* TiSi2 in Cmcm, P hopping between interstitial positions, at the energy minimum P displaces one Si atom and sits on its lattice site: RPBE on rescaled r2SCAN geometries (remark: not checked against measurements; the lowest interstitial has a host atom off its site, which may take a high barrier to reach; in the undisturbed crystal it would dissolve less, bind to vacancies more strongly and perhaps move faster; a lower path may have been missed; reaching this path from the most stable site may cost more) classical migration barrier in the [001] direction (no zero-point correction) 0.75 eV, Em along [001] (incl. r2SCAN ZPE) 0.74 eV
* TaN in P-62m, I hopping between interstitial positions, at the energy minimum I displaces one N atom and sits on its lattice site: PBEsol on rescaled r2SCAN geometries (remark: not checked against measurements; the small cell strains the interstitial, raising its energy; the small cell strains the saddle, raising its energy; a lower path may have been missed) classical migration barrier in the [001] direction (no zero-point correction) 3.71 eV, Em along [001] (incl. r2SCAN ZPE) 3.70 eV